Formula; Space group; System; Theory; Remark; Result
beta-trisilicon tetranitride; -; interstitial silver, net spin moment: 0 μB for charge +1, 1 μB for charge 0; r2SCAN meta-GGA; this method missed its lab check; "(+1/0) charge transition level above the VBM 3.79 eV; (+1/0) charge transition level below the CBM 1.20 eV"
amorphous HfO2 with 6.7 OH/nm²; -; MoOCl4 adsorbed, 1.19 nm² supercell; HSE06-D3(BJ)//r2SCAN+rVV10; "not checked against measurements; includes a rearrangement of the surface; one patch of a glass that a learned potential made"; energy of molecular adsorption, with negative values meaning bound -2.26 eV
rock salt zirconium(III) nitride; Fm-3m; vanadium substitutional on zirconium; RPBE; not checked against measurements; "trace of the relaxation volume tensor -4.6 Å^3; solute local moment 1.7 μB; total magnetization change on defect formation 1.6 μB; formation energy sensitivity to equibiaxial tensile strain in the (001) plane, ∂E_form/∂ε 107 meV/%; strain coefficient of the formation energy for uniaxial stress along [100], tension positive 44 meV/%"
threefold-coordinated C atom (Si_3≡C•) near the interface of SiO2 on polar 4H-SiC faces; -; 0.8 Å into the 4H-SiC from interface 2, the C face, (000-1), of 4H-SiC against SiO2, total charge 0, reaction: C-H + HF → C-F + H2; HSE06 hybrid DFT; "one path at one site in one model; more than one step, with one saddle converged; not checked against measurements"; ETS − [E(neutral passivated site) + E(HF, gas)] 5.47 eV
tetragonal moly disilicide; I4/mmm; free-standing (001) slab, 1.17 nm thick,, atomic layers: 9, termination: Si on Mo (both surfaces), as-cut outer layer spacing: 1.29 Å, adsorbate: O (ordered, top surface), coverage: 9.7 atoms/nm²; r2SCAN meta-GGA; partly reconstructed from the ideal cut; "O height above the topmost atom of the film 0.73 Å; shortest O–Si adsorbate–substrate distance 1.71 Å"
reaction Cu(dmap)2* → Cu(dmap)* + dmap* on Al-terminated θ-CuAl2(001) precovered with 3.8 CH3 per nm²; -; 1.83 nm² cell, dmap: 1-dimethylamino-2-propoxide; optB88-vdW//rev-vdW-DF2; "the same calculation in rev-vdW-DF2 missed its lab check on clean surfaces' barriers; the saddle has no imaginary mode on a rigid slab; the surface itself rearranges; the layer rearranges into a higher form than its reference, and a lower one may exist; the search may have missed a lower arrangement of the layer"; Ea,app (from the gas-phase reactant) -4.84 eV
interstitial H in amorphous InGaZnO4; -; charge +1, as a hydroxyl whose O is bonded to In at 2.18 Å, In at 2.23 Å, In at 2.52 Å, with the next O 2.75 Å from H; r2SCAN meta-GGA; "a learned potential made the glass; this method's wavenumbers just missed their lab check"; "harmonic ν(O-H) 3692 1/cm; interatomic distance of the O–H bond 0.970 Å; QB(H) 0.57 e"
HfO2/SiO2 on Si(001); -; "O atom (bonded to 1 Si at 1.61 Å and 2 Hf at 2.11 to 2.26 Å; 0.4 Å into the amorphous SiO2 from the SiO2/HfO2 interface nearest the channel's lower face) in a stack"; r2SCAN ΔSCF on HSE06 geometries; "atoms' shifts narrowly missed their lab check; one small model of the interface"; O 1s core-electron binding-energy shift ΔEb against the interior average of the amorphous SiO2 on the top face of the channel -0.39 eV
amorphous SiCN:H with a hydrogen content of 39 at.% (simulation cell Si36N22C28H54); -; reaction Si-N + H2O → Si-OH + H-N of one molecule with one Si-N bond, at one 1.77 Å bond chosen for its low-energy transition state, attacked Si coordinated by 2 N and 2 C, leaving N by 1 H and 2 Si at 116° and 118° to that bond; PBE0-D3(BJ) on r2SCAN+rVV10 geometries; "the glass is a bond-switching model; leaves out any barrier to the bond's final parting"; calculated Γ-point band gap of the cell at the transition state 5.54 eV
the gas-phase reaction RhCp(C2H4)2 → RhCp(C2H4) + C2H4; -; -; PBE0-D3(BJ); -; "minimum Rh-C distance to the leaving ligand in the reactant 2.106 Å; r_max(Rh–C), leaving ligand, reactant 2.109 Å; total Wiberg-Mayer bond order to the leaving ligand 1.07; sum of Bader atomic charges over the leaving ligand in the reactant -0.14 e; vertical electronic dissociation energy (unrelaxed fragments) 256 kJ/mol"
tetragonal zirconium(IV) oxide; -; interstitial carbon; r2SCAN meta-GGA; -; "net atomic charge of C from Bader analysis, defect charge state +4 2.04 e; net atomic charge of C from Bader analysis, defect charge state +2 1.22 e; net atomic charge of C from Bader analysis, defect charge state 0 0.05 e"
CoSi2(111) (bare, Si-Co-Si termination); -; "surface Si atom (bonded to H, 3 Co and 3 Si, and to Si of the adsorbate; 0.1 Å below the adsorbate-free surface's top heavy atom) beside reacted SiHCl3 (split into Cl2Si (on Co and Si), H (on Si) and Cl (on Co and Si)), surface coverage 0.91 nm⁻²"; r2SCAN on r2SCAN+rVV10 geometries; other products may be lower; "ground-state Bader charge of Si 0.92 e; Bader charge on Si in the core-hole state, including the charge of the hole -0.14 e"
the gas-phase dissociative ionization e⁻ + 4-CF3C6H4NH2 → C7H6F2N⁺ (SMILES Nc1ccc([C](F)F)cc1) + F + 2 e⁻; -; parent molecule: 4-(trifluoromethyl)aniline; PBE0-D3(BJ)//ωB97X-D3(BJ); -; thermochemical threshold at 0 K 10.90 eV
F interstitial in amorphous Ga-Zn-O (Ga:Zn = 1:5); -; site where it relaxes to a fluoride ion in the -1 charge state, d(F–Zn) = 2.01, 2.09, 2.14 Å, EF = EC, μ_F = ½E(F2); HSE06 hybrid DFT; "a learned potential made the glass; not checked against measurements; one site in one model"; formation energy in charge state -1 -3.36 eV
the reaction CH3OH* + I* → CH3O* + HI* on Mo(110); -; -; harmonic transition-state theory on rev-vdW-DF2; this method missed its lab check on barriers; "lg(kf/s⁻¹) at 200 °C, site-normalised, unit coverages 0.5; lg(kf/s⁻¹) at 300 °C, site-normalised, unit coverages 2.6; lg(kf/s⁻¹) at 400 °C, site-normalised, unit coverages 4.0; log10(k_rev/s⁻¹) at 300 °C, per site at unit coverages 9.6"
a single Co adatom on Co(10-10); -; -; r2SCAN+rVV10; this method missed its lab check on barriers; "lowest hopping diffusion barrier 0.032 eV; activation energy for adatom hopping in the second easiest direction 1.018 eV; exchange-mechanism migration barrier of the adatom at the surface 0.997 eV"
t-Hf0.5Zr0.5O2 (110) slab in vacuum (P42/nmc, 6 cation layers); -; indexing cell: 3.6 × 3.6 × 5.2 Å, cation order: alternating Hf/Zr planes, adsorbates: none; r2SCAN+rVV10; "not checked against measurements; it may have no barrier to the lower form; only metastable"; "mean cation–anion bond length in cation layer 1 (numbered from the surface, average of the two faces) 2.077 Å; mean cation–anion bond length in cation layer 2 (numbered from the surface, average of the two faces) 2.146 Å; mean cation–anion bond length in cation layer 3 (numbered from the surface, average of the two faces) 2.149 Å"
Zn(C2H5)2 adsorbed on the Ir (111) facet; -; -; optB88-vdW//rev-vdW-DF2; "the same calculation in rev-vdW-DF2 missed its lab check on binding energies; some starts fell apart, so it may be short-lived"; "adsorption free energy in the harmonic approximation at 200 °C and 10 Pa -0.41 eV; adsorption free energy in the harmonic approximation at 300 °C and 10 Pa -0.12 eV; adsorption free energy in the harmonic approximation at 400 °C and 10 Pa 0.17 eV"
bond-breaking step that turns adsorbed CH3CHCHC into adsorbed CH2CHCHC plus hydrogen adatom on Al/Rh-terminated RhAl(110); -; -; optB88-vdW//rev-vdW-DF2; "the same calculation in rev-vdW-DF2 missed its lab check; the barrier may be far too high, as the path may not begin at the reactant's lowest pose"; forward barrier Ea,fwd, referenced to the adsorbed reactant 0.85 eV
α-quartz SiO2; P3221; Al on Si's site next to C on O's site, charge +3, C1 symmetry, atom: the defect's C, with 1 O and 1 Si as neighbours; r2SCAN meta-GGA; the structure may be metastable in r2SCAN; "on-site force constant along the stiffest axis (all other atoms fixed) 144.8 eV/Å²; on-site force constant along the intermediate principal axis (all other atoms fixed) 5.56 eV/Å²; on-site IFC (softest axis, other atoms fixed) 4.54 eV/Å²"
scandium–zinc neutral-atom pair in isolation; -; putative electronic ground state; scalar-relativistic r2SCAN; -; "E_HOMO at R = 1.8 Å -3.59 eV; E_HOMO at R = 2 Å -3.63 eV; E_HOMO at R = 2.2 Å -3.69 eV; E_HOMO at R = 2.4 Å -3.44 eV; E_HOMO at R = 2.6 Å -3.22 eV"
gaseous NbOF; -; name: fluorooxoniobium; B2GP-PLYP-D3(BJ)//ωB97X-D3(BJ); not checked against measurements; "ionisation energy (vertical) 7.94 eV; ionization energy (adiabatic) 7.92 eV; EA_v 1.13 eV"
gaseous As(OMe)3; -; name: trimethoxyarsine; ωB97M-V//ωB97X-D3(BJ); "not checked against measurements; the ion is at best metastable"; "adiabatic electron affinity -0.29 eV; vertical detachment energy of the anion 1.89 eV"
In-Ga-O in the amorphous phase (In:Ga at. ratio 1:1); -; "Ga atom (neighbours O at 1.82, 1.83 and 1.90 Å; H at 1.62 Å; nearest metal Ga at 3.15 Å; 1.62 Å from the defect) at an O vacancy holding one H (charge +1; as H on metal; the missing O was bonded to 1 In and 2 Ga; nearest metals Ga at 1.7 Å, In at 2.2 Å, Ga at 2.8 Å, In at 3.4 Å and Ga at 3.6 Å)"; r2SCAN meta-GGA; "not checked against measurements; a learned potential made the glass; includes a lasting rearrangement of the glass; without the cell's charged background, about 0.2 eV higher per unit of positive charge; with the core hole its sign may differ"; "Ga 1s XPS binding energy shift (initial-state approximation) referenced to the mean of all Ga sites in the defect-free film 0.28 eV; initial-state contribution to the Ga 1s binding energy shift, referenced to the same atom with no defect present 0.26 eV"
AlH(CH3)Cl adspecies on the Al termination of Al3Ta(110); -; -; rev-vdW-DF2; -; "shortest Al-Al bond length at the adsorbate/surface interface 2.69 Å; shortest Al–Ta bond length between adsorbate and surface 2.79 Å; shortest Cl–Al bond length between adsorbate and surface 2.40 Å; shortest H–Al bond length between adsorbate and surface 1.75 Å; Al–C bond length in the adsorbate 1.98 Å; C–H bond length in the adsorbate 1.10 Å"
CpH adsorbed on Al/Ni-terminated NiAl(110) precovered with 6.4 Al(CH3) per nm²; -; surface cell area 0.94 nm²; rev-vdW-DF2; this method missed its lab check on clean surfaces; adsorption energy, with more negative values meaning stronger binding -0.26 eV
O vacancy near the interface of a SiO2 layer on top of Si3N4; -; at a depth of 2.7 Å in amorphous SiO2 from interface 1, 2-fold coordinated by Si; HSE06 hybrid DFT; one site in one model; "M_tot (spin) for charge state +2 0.00 μB; R_min(Si-Si) across the vacancy (charge +2) 4.71 Å"
ZrO2:Ge (Pca2₁, Ge on 6.25% of cation sites); -; ε = 0% (biaxial), (001) film, Zr30Ge2O64 SQS supercell, uniform P reversal, oxygen moving across the cation planes via a Pbcm structure; r2SCAN meta-GGA; "the same calculation in r2SCAN+rVV10 missed its lab check; real films switch at far lower fields"; "intrinsic coercive field for forward switching, from the steepest slope of the energy path 18.5 MV/cm; intrinsic Ec from the steepest slope of the path (backward) 18.5 MV/cm"
Al(CH3CH(CH2)CH3)3I* + TiI3* → Al(CH3CH(CH2)CH3)2I* + Ti(CH3CH(CH2)CH3)I3* on the Al-terminated Al3Ti(110) surface; -; -; harmonic transition-state theory on r2SCAN+rVV10//rev-vdW-DF2; "the same calculation in rev-vdW-DF2 missed its lab check on barriers; may include the slab's own magnetism; only an estimate, as no saddle converged"; "lg(kf/s⁻¹) at 200 °C, site-normalised, unit coverages -1.2; lg(kf/s⁻¹) at 300 °C, site-normalised, unit coverages 1.0; lg(kf/s⁻¹) at 400 °C, site-normalised, unit coverages 2.5; log10(k_rev/s⁻¹) at 300 °C, per site at unit coverages -1.5"
a regular Si-Si bond with added O near the interface of nitrided SiO2 on Si(001); -; 1.2 Å into the Si from interface 1; HSE06 hybrid DFT; "one site in one model; shallow levels aren't counted"; equilibrium charge state for any Fermi level position in the Si gap 0.00 e
GaN (wurtzite), Zn content 16.7% and Si content 16.7% of cation sites; -; fully relaxed, single Ga32Zn8Si8N48 SQS, single domain; r2SCAN+rVV10; this method missed its lab check; "piezo coefficient d33 2.6 pm/V; piezo coefficient d31 -1.4 pm/V; piezo coefficient d15 -3.1 pm/V; piezoelectric strain coefficient d33,f of a laterally clamped film, along c 1.88 pm/V"
wurtzite Al0.67Sc0.33N with Ca on 2.08% of the cation sites and Ti on 2.08% of the cation sites; -; stress-free, one quasi-random Al30Sc16TiCaN48 cell; DFT-LDA; the same calculation in r2SCAN+rVV10 missed its lab check; kt2 (electromechanical coupling) 28.7 %